{"formula": "zinc-blende CdS", "case": "Sb_Cd defect, under the most favourable growth conditions for the dopant, Δμ_Sb = 0 eV and Δμ_Cd = -1.11 eV relative to the elemental phases", "xc": "r2SCAN with HSE06 band edges + a hydrogenic model with r2SCAN's band mass", "remark": "not checked against measurements", "defect formation energy of the 0 charge state for E_F at the valence band edge [eV]": 1.76}
{"formula": "wurtzite ZnO", "sg": "P63mc", "case": "interstitial Pt, in the growth that favours it most, with chemical potentials relative to the elements of 0 eV for Pt", "xc": "r2SCAN with HSE06 band edges", "remark": "a lower state may be missing; not checked against measurements", "defect formation energy of the +2 charge state for E_F at the valence band edge [eV]": 2.07, "energy of defect formation with the Fermi level at the gap centre [eV]": 4.62}
{"formula": "rutile SnO2", "case": "Ag_Sn defect, under the most favourable growth conditions for the dopant, Δμ_Ag = 0 eV and Δμ_Sn = -3.41 eV relative to the elemental phases", "xc": "r2SCAN with HSE06 band edges", "remark": "not checked against measurements", "defect formation energy of the +1 charge state for E_F at the valence band edge [eV]": 2.56, "defect formation energy of the 0 charge state for E_F at the valence band edge [eV]": 3.76, "defect formation energy of the -1 charge state for E_F at the valence band edge [eV]": 5.58, "defect formation energy of the -2 charge state for E_F at the valence band edge [eV]": 8.80, "energy of defect formation with the Fermi level at the gap centre [eV]": 3.76}
{"formula": "alpha-Si3N4", "case": "B_i defect, atoms exchanged with reservoirs of the pure elements", "xc": "HSE06", "remark": "a lower state may be missing; not checked against measurements", "defect formation energy of the +3 charge state for E_F at the valence band edge [eV]": -1.45, "defect formation energy of the +2 charge state for E_F at the valence band edge [eV]": 0.16, "defect formation energy of the -1 charge state for E_F at the valence band edge [eV]": 9.46, "defect formation energy of the -3 charge state for E_F at the valence band edge [eV]": 17.56}
{"formula": "4H-SiC", "sg": "P63mc", "case": "Cr on C's site, on the 2a site with 4 Si neighbours at a mean 1.89 Å, with the pure elements as reservoirs", "xc": "HSE06", "remark": "a hybrid suits this metal reservoir poorly; not checked against measurements", "defect formation energy of the -1 charge state for E_F at the valence band edge [eV]": 9.87}
{"formula": "monoclinic B4C", "sg": "Cm, no. 8", "case": "Zn_i defect, growth conditions chosen to minimise the dopant's formation energy, Zn chemical potential 0 eV referenced to the element", "xc": "r2SCAN with HSE06 band edges", "remark": "a lower state may be missing; not checked against measurements", "defect formation energy of the +2 charge state for E_F at the valence band edge [eV]": 1.62, "defect formation energy of the +1 charge state for E_F at the valence band edge [eV]": 4.36, "defect formation energy of the 0 charge state for E_F at the valence band edge [eV]": 6.27, "defect formation energy of the -1 charge state for E_F at the valence band edge [eV]": 9.65, "defect formation energy of the -2 charge state for E_F at the valence band edge [eV]": 12.63, "energy of defect formation with the Fermi level at the gap centre [eV]": 5.42}
{"formula": "monoclinic ordered Sc0.125Al0.875N", "sg": "Cm, no. 8", "case": "As_Sc defect, atomically ordered alloy, growth limit most favourable to defect formation, arsenic and scandium chemical potentials of 0 and -3.33 eV, respectively, measured from the elements", "xc": "r2SCAN with HSE06 band edges", "remark": "the host itself is unstable; the chemical potentials are unsure; an unsure finite-size correction; not checked against measurements", "defect formation energy of the -3 charge state for E_F at the valence band edge [eV]": 18.34, "defect formation energy of the -4 charge state for E_F at the valence band edge [eV]": 23.96}
{"formula": "monoclinic HfO2", "sg": "P21/c", "case": "Cd on Hf's site, in the growth that favours it most, with chemical potentials relative to the elements of -1.42 eV for Cd and -9.21 eV for Hf", "xc": "r2SCAN with HSE06 band edges", "remark": "not checked against measurements", "defect formation energy of the 0 charge state for E_F at the valence band edge [eV]": 3.83, "defect formation energy of the -2 charge state for E_F at the valence band edge [eV]": 5.91, "energy of defect formation with the Fermi level at the gap centre [eV]": 0.23}
{"formula": "B-Ta2O5", "case": "Cr_i defect, atoms exchanged with reservoirs of the pure elements", "xc": "HSE06", "remark": "a lower state may be missing; a hybrid suits this metal reservoir poorly; not checked against measurements", "defect formation energy of the 0 charge state for E_F at the valence band edge [eV]": 1.84}
{"formula": "2H-WS2", "sg": "P63/mmc", "case": "Y on W's site, in the growth that favours it most, with chemical potentials relative to the elements of -5.95 eV for Y and -2.58 eV for W", "xc": "r2SCAN+rVV10 with HSE06 band edges", "remark": "the defect may not keep this charge in a larger cell; not checked against measurements", "defect formation energy of the +1 charge state for E_F at the valence band edge [eV]": 4.37}
{"formula": "α-Ga2O3", "case": "Zn_Ga defect, under the most favourable growth conditions for the dopant, Δμ_Zn = -2.65 eV and Δμ_Ga = -3.53 eV relative to the elemental phases", "xc": "r2SCAN with HSE06 band edges", "remark": "not checked against measurements", "defect formation energy of the +1 charge state for E_F at the valence band edge [eV]": 1.37, "defect formation energy of the -1 charge state for E_F at the valence band edge [eV]": 3.62, "energy of defect formation with the Fermi level at the gap centre [eV]": 1.30}
{"formula": "tetragonal ordered Ge0.25Si0.75", "sg": "P-4m2, no. 115", "case": "Ta_Ge defect, atomically ordered alloy, growth limit most favourable to defect formation, tantalum and germanium chemical potentials of -1.38 and 0 eV, respectively, measured from the elements", "xc": "r2SCAN with HSE06 band edges", "remark": "not checked against measurements", "defect formation energy of the +1 charge state for E_F at the valence band edge [eV]": 4.52, "defect formation energy of the 0 charge state for E_F at the valence band edge [eV]": 4.77, "defect formation energy of the -1 charge state for E_F at the valence band edge [eV]": 5.42, "defect formation energy of the -2 charge state for E_F at the valence band edge [eV]": 6.92, "energy of defect formation with the Fermi level at the gap centre [eV]": 4.77}
{"formula": "fluorite CeO2", "case": "Zn_Ce defect, under the most favourable growth conditions for the dopant, Δμ_Zn = -2.18 eV and Δμ_Ce = -8.97 eV relative to the elemental phases", "xc": "r2SCAN with HSE06 band edges", "remark": "not checked against measurements", "defect formation energy of the +4 charge state for E_F at the valence band edge [eV]": -0.10, "defect formation energy of the +3 charge state for E_F at the valence band edge [eV]": 0.67, "defect formation energy of the +2 charge state for E_F at the valence band edge [eV]": 1.64, "defect formation energy of the +1 charge state for E_F at the valence band edge [eV]": 2.62, "defect formation energy of the 0 charge state for E_F at the valence band edge [eV]": 3.84, "defect formation energy of the -1 charge state for E_F at the valence band edge [eV]": 5.94}
{"formula": "ferroelectric TaLiO3", "sg": "R3c, no. 161", "case": "La_Li defect, under the most favourable growth conditions for the dopant, Δμ_La = -3.24 eV and Δμ_Li = -1.27 eV relative to the elemental phases", "xc": "r2SCAN with HSE06 band edges", "remark": "not checked against measurements", "defect formation energy of the +2 charge state for E_F at the valence band edge [eV]": -6.88, "energy of defect formation with the Fermi level at the gap centre [eV]": -1.44}
{"formula": "tetragonal TiBaO3", "case": "Hf_Ti defect, under the most favourable growth conditions for the dopant, Δμ_Hf = -1.51 eV and Δμ_Ti = -0.29 eV relative to the elemental phases", "xc": "r2SCAN with HSE06 band edges", "remark": "the perfect host is probably unstable at 0 K; not checked against measurements", "defect formation energy of the 0 charge state for E_F at the valence band edge [eV]": 0.18, "energy of defect formation with the Fermi level at the gap centre [eV]": 0.18}
{"formula": "tetragonal HfSiO4", "sg": "I41/amd, no. 141", "case": "As_Hf defect, under the most favourable growth conditions for the dopant, Δμ_As = -1.11 eV and Δμ_Hf = -8.91 eV relative to the elemental phases", "xc": "r2SCAN with HSE06 band edges + a polaron self-interaction correction", "remark": "not checked against measurements", "defect formation energy of the 0 charge state for E_F at the valence band edge [eV]": 3.47}